formula & case & theory & remark & gallium-71 quadrupolar coupling C_Q [MHz] \\
\hline
InGaZnO4 in the amorphous phase & Ga atom (bonded to 5 O; 2.67 Å from the defect) at interstitial H (charge -1; as a hydroxyl; nearest metals Zn at 2.3 Å, Ga at 2.3 Å, In at 2.6 Å, Ga at 2.7 Å and Ga at 3.2 Å) & LAK on r2SCAN geometries & such values missed their lab check; a learned potential made the glass; it may ionize in a larger cell; metals trap two of the electrons, and in HSE06 such forms are almost never as stable as charge +1; includes a lasting rearrangement of the glass & 22.4 \\